First-principles data

crystal of GeO₂ with gallium doping of 10^19 per cm³, thermally annealed at 750 °C following 800 °C growth at anion share 1 under hydrogen at 10^−5 bar
functional: VASP (PBEsol with hybrid band edges)
remark: hydrogen from H2 or its compound with the anion, whichever gives it the lower chemical potential
E_F(300 K): 0.614 eV
acceptor energy level: 0.178 eV
log₁₀ of the solute saturation concentration in cm⁻³: 17.24
dopant supersaturation: 0.395 eV

crystal of ZnO grown under hydrogen at 10^0 bar, anion share 1 and a temperature of 1000 °C, with lithium doping of 10^15.4 per cm³
functional: our DFT code (r2SCAN)
remark: hydrogen from H2 or its compound with the anion, whichever gives it the lower chemical potential
E_F(300 K): 0.265 eV
log₁₀ of the solute saturation concentration in cm⁻³: 20.86
dopant supersaturation: -2.00 eV

cubic GaN doped with magnesium to a concentration of 10^16.5 cm⁻³ and annealed at 800 °C after growth at 1150 °C, anion share 1 and a hydrogen pressure of 10^−1 bar
functional: our DFT code (r2SCAN)
remark: hydrogen from H2 or its compound with the anion, whichever gives it the lower chemical potential
E_F(300 K): 0.211 eV
acceptor energy level: 0.127 eV